monoclinic BeGeAsP (No. 9), (1 1 0)-oriented surface, terminated by a half layer of As, with Be beneath, from the bulk band edges / DFT (r2SCAN) / IP: 4.89 eV
tetragonal MgNi2O4 (No. 88), (1 0 1)-oriented surface, terminated by 2 O, with Mg beneath, from the bulk band edges / hybrid DFT (HSE06) / IP: 7.06 eV
monoclinic Ca2Sb2S5 (No. 14), (1 0 0)-oriented surface, S-terminated, with Ca beneath, from the bulk band edges / hybrid DFT (HSE06) / IP: 4.98 eV
monoclinic Ba4WN4Cl2 (No. 11), (1 0 0)-oriented surface, terminated by a half layer of Ba, with N beneath, from the bulk band edges / hybrid DFT (HSE06) / IP: 3.29 eV
monoclinic NiCr2S4 (No. 12), (2 0 -1)-oriented surface, S-terminated, with Cr beneath, from the bulk band edges / hybrid DFT (HSE06) / IP: 6.27 eV
orthorhombic ordered MgSe0.75S0.25 (No. 31), (0 1 0)-oriented surface, Mg2SeS-terminated, with Mg2Se2 beneath, from the bulk band edges / r2SCAN+rVV10 / IP: 6.59 eV
orthorhombic LiSiB6 (No. 64), (1 1 0)-oriented surface, B-terminated, with B and LiSiB4 beneath, from the bulk band edges / hybrid DFT (HSE06) / IP: 5.15 eV
Ba3ZrSn2O9 (P-3m1), (10-10) surface, ending in half a plane of O over BaSnO, 2 O and BaZrO, from the bulk band edges / DFT (r2SCAN) / IP: 6.40 eV
tetragonal Cu2InBSe4 (No. 82), (1 0 1)-oriented surface, Se-terminated, with B beneath, from the bulk band edges / DFT (r2SCAN) / IP: 5.33 eV
orthorhombic TlTaS3 (No. 62), (1 0 1)-oriented surface, S-terminated, with Tl beneath, from the bulk band edges / hybrid DFT (HSE06) / IP: 5.97 eV
pyroxene CaZnGe2O6, (1 1 -1)-oriented surface, Ge-terminated, with O beneath, from the bulk band edges / DFT (r2SCAN) / IP: 7.16 eV
YWN3 (P21/m), (10-1) surface, ending in N over Y, from the bulk band edges / hybrid DFT (HSE06) / IP: 5.27 eV
H5As3O10 (P-1), (01-1) surface, ending in half a plane of H over H and O, from the bulk band edges / hybrid DFT (HSE06) / IP: 8.69 eV
rhombohedral SrNi2(AsO4)2 (No. 148), (01-12)-oriented surface, O-terminated, with Ni beneath, from the bulk band edges / hybrid DFT (HSE06) / IP: 7.90 eV
tetragonal Sr3Cu2Sc2O5S2 (No. 139), (1 0 3)-oriented surface, terminated by a half layer of Sr, with S beneath, from the bulk band edges / hybrid DFT (HSE06) / IP: 4.15 eV
hexagonal Ba2(NO3)(OH)3 (No. 189), (10-11)-oriented surface, terminated by a half layer of OH, with Ba beneath, from the bulk band edges / DFT (r2SCAN) / IP: 5.17 eV
Ca2Ge (Pnma), (100) surface, ending in Ca over Ca and 2 Ge, from the bulk band edges / hybrid DFT (HSE06) / IP: 2.44 eV
orthorhombic BaLaAuTe2S (No. 63), (0 1 1)-oriented surface, Au-terminated, with Te beneath, from the bulk band edges / hybrid DFT (HSE06) / IP: 5.44 eV
tetragonal Ti3Pt4Bi2Sb2 (No. 121), (0 0 1)-oriented surface, terminated by a half layer of Pt, with TiBi2 beneath, from the bulk band edges / hybrid DFT (HSE06) / IP: 4.80 eV
ZrRhBi (F-43m), (111) surface, ending in Bi over Rh, from the bulk band edges / hybrid DFT (HSE06) / IP: 4.69 eV
monoclinic barium hexathiohypodiphosphate (Ba2P2S6) (No. 14), (1 0 0)-oriented surface, S-terminated, with S and Ba beneath, from the bulk band edges / r2SCAN+rVV10 / IP: 5.84 eV
tetragonal Bi2Cu2O2TeS (No. 99), (1 0 1)-oriented surface, Te-terminated, with O beneath, from the bulk band edges / hybrid DFT (HSE06) / IP: 5.20 eV
monoclinic ZnInVF6 (No. 5), (0 0 1)-oriented surface, terminated by a half layer of In, with 3 F beneath, from the bulk band edges / r2SCAN+U / IP: 5.77 eV
Ge7Si25 (P1), (001) surface, ending in Ge2Si2 over 4 Si, from the bulk band edges / DFT (r2SCAN) / IP: 4.87 eV
MnSnGeO6 (P42nm), (101) surface, ending in O over MnO, from the bulk band edges / r2SCAN+U / IP: 7.69 eV
tetragonal Ag5(PO4)Se (No. 129), (1 0 0)-oriented surface, terminated by 2 Ag, with O beneath, from the bulk band edges / DFT (r2SCAN) / IP: 5.12 eV
trigonal DyAl3Cl12 (No. 151), (10-10)-oriented surface, terminated by 2 Cl, with 2 Cl (out of DyCl2), 2 Al, 2 Cl, 2 Cl, 2 Cl and Dy2Cl6 beneath, from the bulk band edges / hybrid DFT (HSE06) (remark: 4f levels left out) / IP: 9.33 eV
rhombohedral ZnB9N (No. 166), (0001)-oriented surface, Zn-terminated, with 3 B beneath, from the bulk band edges / hybrid DFT (HSE06) / IP: 5.20 eV
trigonal NaTb(SO4)2·H2O (No. 152), (11-20)-oriented surface, terminated by 2 O (out of 3 O), with O2H2 and NaS2O4 beneath, from the bulk band edges / DFT (r2SCAN) (remark: 4f levels left out) / IP: 7.95 eV
Ba2GeSe4 (P21/m), (001) surface, ending in Ba over Se, from the bulk band edges / r2SCAN+rVV10 / IP: 4.21 eV
Ba2LaFe3O9 (P-3m1), (01-12) surface, ending in half a plane of O over BaFeO and 2 O, from the bulk band edges / hybrid DFT (HSE06) / IP: 5.94 eV
orthorhombic rubidium hydroxide (RbOH) (No. 36), (0 1 0)-oriented surface, H-terminated, with O beneath, from the bulk band edges / DFT (r2SCAN) / IP: 3.89 eV